At the GGA-PBEsol level, Ag3Co3CuNi (P-4m2) shows a ρ of 10.02 g/cc, a mean nearest-neighbour (NN) spacing of 2.565 Å, a lattice constant a of 3.739 Å, a cell parameter along the c axis of 7.379 Å and a mean Ni-site bond distance (CN = 12) of 2.685 Å. According to HSE06 hybrid DFT, Ag2GeS2Se2Sr (P1) (P1-ordered, unlike-pair fraction 56%) has a ρ of 5.068 g/cc, a mean nearest-neighbour (NN) spacing of 2.441 Å, a lattice constant a of 6.936 Å, a b-axis lattice constant of 7.204 Å and a cell parameter along the c axis of 7.843 Å. According to HSE06 hybrid DFT, ordered Cd0.5Zn0.5Se0.25Te0.75 (Pmm2) has a ρ of 5.575 g/cc, a mean nearest-neighbour (NN) spacing of 2.635 Å, a lattice constant a of 4.389 Å, a b-axis lattice constant of 8.835 Å and a cell parameter along the c axis of 6.278 Å. At the GGA-PBEsol level, Mg3Pb3Se2Te4 (Cm) shows a ρ of 5.448 g/cc, a mean nearest-neighbour (NN) spacing of 2.766 Å, a lattice constant a of 15.60 Å, a b-axis lattice constant of 4.724 Å, a cell parameter along the c axis of 11.28 Å and a lattice parameter β (conventional cell) of 91.63 degrees.